DFT results

* Ba2SrPt3Sb3 in R32, No. 155, Bi at the Sb position, 1/12 substitution: DFT-PBEsol mean density of states in a window of roughly ±0.4 eV centred on EF 0.553 states/eV per atom
* InSb, (110) film, about 9 Å thick, with As for the outermost Sb: DFT-PBE IP 4.7 eV
* CoZn in P63/mmc: DFT-PBE volume per atom 12 Å^3/atom
* Sr2ZrTiO6 in I4/m, No. 87, P at the O position (6-fold site), 1/24 substitution: DFT-PBEsol net magnetic moment of the simulation cell (spin only) 1 Bohr magnetons, maximum local spin moment 0.323 Bohr magnetons
* (11-20)-oriented CdInAlO4 surface in R3m, No. 160, 6.6 Å thick: DFT-PBEsol calculated smallest valence-to-conduction band gap at the same k-point 1.403 eV
* (11-20)-oriented AuCuSn2 surface in P-3m1, No. 164, 4.3 Å thick: DFT-PBEsol (remark: doubtful: it includes the strain energy of another functional's geometry) surface energy γ 0.8 J/m^2
* Li6TeO6 (lithium orthotellurate) in R-3, No. 148: HSE06@PBE calculated bandgap energy 4.4 eV
* (0 1 0)-oriented Li2PdO2 surface in Immm, No. 71, 5.7 Å thick: HSE06@PBE calculated smallest valence-to-conduction band gap at the same k-point 3.286 eV
* Ru7Au in C2/c, No. 15, intermediate defect pair: TPSS (remark: doubtful: it includes the strain energy of another functional's geometry) energy change ΔE on forming the pair from isolated defects -0.160 eV
* Pt2NiTe3, slab cut parallel to the (100) plane, approximately 8 Å thick, indexed in the ordered unit cell, with Se on the outermost Te sites: DFT-PBEsol mean density of states in a window of roughly ±0.2 eV centred on EF 0.449 states/eV per atom
* (0001)-oriented β-silicon nitride surface, 5.9 Å thick: DFT-PBE electron affinity χ 3.9 eV; vs expt.: Si3N4 (amorphous): electron affinity = 2 eV
* (0 1 0)-oriented Sc4AlN5 surface in Immm, No. 71, 8.9 Å thick: LAK IP 3.9 eV
* CuGaS2 in P3m1: DFT-PBEsol (remark: doubtful) mean NN distance 2.231 Å, minimum distance between any two atoms 2.199 Å
* HgTe in F-43m, (110) surface, 13.8 Å film: DFT (LDA) (remark: doubtful: it includes the strain energy of another functional's geometry) surface energy γ 0.3 J/m^2
* (1 0 0)-oriented NbWO4 surface in Cmmm, No. 65, 10.4 Å thick: DFT (LDA) WF 4.8 eV
* (0 0 1)-oriented CoPtGeSi surface in P2_1, No. 4, 11.0 Å thick: DFT-PBEsol mean NN distance 2.359 Å, vertical distance between the film's topmost and bottommost nuclei 9.060 Å, minimum distance between any two atoms 2.304 Å